First-principles data

[PET-OMAD-S (machine-learned potential)] BeHgGe2As4 (P1): Voigt–Reuss–Hill shear modulus = 32.99 GPa, Young's modulus (Voigt–Reuss–Hill average) = 84.37 GPa, highest Gamma-point phonon wavenumber of the calculated cell = 550.9 1/cm, energy relative to the I-42m ordering = 11.53 meV/atom, Poisson's ratio (Voigt–Reuss–Hill average) = 0.279, polycrystalline P-wave velocity = 4.188 km/s
[PET-OMat-S (machine-learned potential)] FeSbO4 (I41md), +2.4% biaxial strain in the (001) plane: E_strain = 10.82 meV/atom, avg. in-plane stress (+ = tension) = 6.039 GPa
[HSE] ScBiO4 (Cmmm), ε_biax = +1% in the (010) plane: longest O–X distance (X = first-shell neighbor) = 2.134 Å, relative change in the (010) interplanar spacing = -0.417 %
[r²SCAN] Mg2Y6N (Fm-3m), ε_biax = -2.4% in the (001) plane: theoretical density = 4.215 g/cm^3, nearest-neighbor distance averaged over all atoms = 2.612 Å, minimum distance from Y to its nearest neighbors = 2.369 Å, longest Y–X distance (X = first-shell neighbor) = 2.416 Å, relative change in the (001) interplanar spacing = 1.869 %
[GFN1-xTB (tight binding)] InGa4AlN6 (P3), -1% uniaxial strain parallel to [0001]: average volume per atom = 13 Å3/atom
[SOGGA11] HfMnAuRh (F-43m): bulk modulus B = 139 GPa
[LDA] MnPb2 (I4/mcm) (remark: not the ground state): bulk modulus B = 63 GPa
[MACE-MPA-0 (machine-learned potential)] KLaTa2O6 (Fm-3m): formation energy = -2.9 eV per atom
[r²SCAN] TlNiInF6 (P312), using the TlNiGaF6 cell parameters: total magnetic moment per atom = 0.2 Bohr magnetons per atom
[HSE] Ba2ZnS3 (Pnma), ε_biax = -0.8% in the (001) plane: electron effective mass m* = 0.54 m_0
[GGA-PBEsol] CoNi4Si10 (C2/m), uniaxial [001] strain of -3%, laterally clamped: DOS within ~0.4 eV of EF = 0.226 states/eV per atom, E_strain = 11.95 meV/atom, uniaxial stress (+ tensile, − compressive) = -10.12 GPa
[GGA-PBEsol] ZrNiGa (P-62m): DOS within ~0.2 eV of EF = 0.424 states/eV per atom
[r²SCAN] SnReS4 (C2/m): DOS within ~0.2 eV of EF = 0.324 states/eV per atom, electron spin polarization in an energy window around EF = 51.27 %, maximum spin magnetic moment on a single atom = 1.809 Bohr magnetons
[r²SCAN] TiOsFeAl (F-43m), +1.2% biaxial strain in the (001) plane: total magnetic moment per atom = 0.2 Bohr magnetons per atom
[HISS] Mg2Pt9Ni (P4/mmm): calculated energy gap = 0.0 eV
[MACE-MPA-0 (machine-learned potential)] LaC2 (Fm-3m), on the lattice of LaN2: elastic stiffness c11 = 44.01 GPa, elastic stiffness c12 = 77.54 GPa, elastic stiffness c44 = -2176 GPa
[r²SCAN] FePdSe4 (R-3): average volume per atom = 18 Å3/atom
[Tersoff (force field)] hexagonal diamond Si (P63/mmc): bulk modulus B = 98 GPa [experiment: Si (Fd-3m): bulk modulus 99 GPa (experimental reference value)]
[EAM (force field)] CoAu3 (Pm-3m) (remark: not the ground state): Voigt–Reuss–Hill shear modulus = 42.45 GPa, Young's modulus (Voigt–Reuss–Hill average) = 118.1 GPa, elastic stiffness c11 = 212.4 GPa, elastic stiffness c12 = 163.5 GPa, elastic stiffness c44 = 61.41 GPa, Poisson's ratio (Voigt–Reuss–Hill average) = 0.391
[revPBE0] LiScBi2O6 (R3): calculated lowest direct band-gap energy E_dir = 2.536 eV
[OFR2] ZrPd8 (I4/mmm): DOS within ~0.2 eV of EF = 0.952 states/eV per atom
[TM] chalcopyrite ZnGeAs2 (I-42d), +1.6% uniaxial strain along [100]: calculated lowest direct band-gap energy E_dir = 0.382 eV [experiment: unstrained ZnGeAs2 (I-42d): band gap 1.15 eV]
[GGA-PBEsol] CuCAsS (R3m): formation energy = 0.8 eV per atom
[GGA-PBEsol] CsAg2Br3 (Cmcm): calculated energy gap = 2.1 eV